Crystal & Symmetry & System & Functional & Remark & Result \\
\hline
cubic Mo₆RuAg & Pm-3, No. 200 & - & PBEsol & - & density of states N(E) averaged over approximately E_F ± 0.2 eV 1.187 states/eV per atom; VRH shear modulus G 29.97 GPa; VRH Young's modulus 86.61 GPa; elastic stiffness coefficient c11 459.6 GPa; elastic stiffness coefficient c12 165.1 GPa; elastic stiffness coefficient c44 0.46 GPa \\
tetragonal AlHfPd₂ & P4/mmm, No. 123 & - & r2SCAN & - & density of states N(E) averaged over approximately E_F ± 0.2 eV 0.698 states/eV per atom; Fermi-surface average of v_F 4.685 10⁵ m/s; direction-averaged Drude plasma frequency 6.196 eV; ħω_p,ab 6.704 eV; ħω_p,c 5.028 eV; mean ρ_0 × λ over crystal directions 8.069 10⁻¹⁶ Ω m² \\
Mg2NiN2 & C2/m & -1.5% biaxial strain in the (001) plane & vdW-DF-cx & - & density of states N(E) averaged over approximately E_F ± 0.2 eV 0.223 states/eV per atom \\
rhombohedral TaV₂C₂ & R-3m, No. 166 & - & PBEsol & - & density of states N(E) averaged over approximately E_F ± 0.2 eV 0.517 states/eV per atom; VRH shear modulus G 141.4 GPa; VRH Young's modulus 357.9 GPa; elastic stiffness coefficient c11 496.5 GPa; elastic stiffness coefficient c12 113.2 GPa; elastic stiffness coefficient c13 155.5 GPa \\
CdPtAl5 & P4/mmm & - & r2SCAN & - & density of states N(E) averaged over approximately E_F ± 0.2 eV 0.373 states/eV per atom \\
BaRhAu2 & R-3m & - & r2SCAN & - & density of states N(E) averaged over approximately E_F ± 0.2 eV 0.587 states/eV per atom; Fermi-surface average of v_F 4.923 10⁵ m/s; direction-averaged Drude plasma frequency 4.070 eV; ħω_p,ab 4.748 eV; ħω_p,c 2.149 eV; mean ρ_0 × λ over crystal directions 15.68 10⁻¹⁶ Ω m² \\
tetragonal Ni₄Zn₃Al & I4/mmm, No. 139 & P = 2.5 GPa & PBEsol & - & density of states N(E) averaged over approximately E_F ± 0.2 eV 0.351 states/eV per atom \\
Fe4HfSi3 & P4/mmm & -3% biaxial strain in the (001) plane, other dimensions held & PBEsol & doubtful: the average over energy may be far from the value at the Fermi level itself, and can even change the other way & density of states N(E) averaged over approximately E_F ± 0.2 eV 0.300 states/eV per atom \\
hexagonal Ba₂PdAuP₂ & P-6m2, No. 187 & P = 6 GPa & HSE06 & doubtful: the average over energy may be far from the value at the Fermi level itself, and can even change the other way & density of states N(E) averaged over approximately E_F ± 0.2 eV 0.165 states/eV per atom \\
tetragonal Ir₂NiGa & P4/mmm, No. 123 & - & LDA & - & density of states N(E) averaged over approximately E_F ± 0.2 eV 0.764 states/eV per atom; Fermi-surface average of v_F 3.414 10⁵ m/s \\
cubic V₂WRu & Fm-3m, No. 225 & P = 3 GPa & r2SCAN & - & density of states N(E) averaged over approximately E_F ± 0.2 eV 0.465 states/eV per atom; Fermi-surface average of v_F 3.367 10⁵ m/s \\
tetragonal TaVMoRu & P4mm, No. 99 & +1% (100) biaxial strain & PBEsol & - & density of states N(E) averaged over approximately E_F ± 0.2 eV 0.477 states/eV per atom; Fermi-surface average of v_F 3.650 10⁵ m/s; energy relative to the unstrained structure 4.561 meV per atom; ⟨σ_∥⟩ (tension positive) 4.877 GPa \\